Simulation summary

Task: estimate the LAK on r2SCAN geometries result for a Ga atom (with a share of the trapped electrons; neighbours O at 1.81, 1.83 and 1.96 Å; nearest metal Ga at 2.60 Å; 1.56 Å from the defect) at an O vacancy (charge 0; the missing O was bonded to 2 Ga and 1 Zn; nearest metals Ga at 1.6 Å, Ga at 1.6 Å, Zn at 2.0 Å, Zn at 3.8 Å and In at 3.8 Å) in amorphous InGaZnO4 (remark: such values missed their lab check; a learned potential made the glass).
Answer: ⁷¹Ga quadrupole coupling constant (C_Q) 25.7 MHz and quadrupolar asymmetry 0.35